bare tungsten(110), reaction MoF6 → MoF5* + F* at a full inhibitor layer of acetic acid (bound by AcOH → C2H3O2* + ½ H2; 7.4 per nm²), 1.48 nm² periodic slab model by r2SCAN+rVV10 (remark: the inhibitors move aside, over an unknown barrier) -> q_B(reacting W, TS) from Bader charge analysis 0.14 e, q_B(reacting Mo, TS) from Bader charge analysis 2.96 e, q_B(reacting F, TS) from Bader charge analysis -0.68 e